Calculated properties

According to PBEsol, Sc substituting for Ga in L12 Fe3Ga in Pm-3m (1 in 8) has a density of states within about 0.4 eV of the Fermi level of 0.754 states/eV per atom, a spin polarisation near the Fermi level of -26.69 %, a net spin moment of the cell of 54.3 μB and a largest spin moment on one atom of 2.333 μB.